## AuHgI3 (I4122)
DFT (PBE) results
magnetic moment: 0.00 μB per atom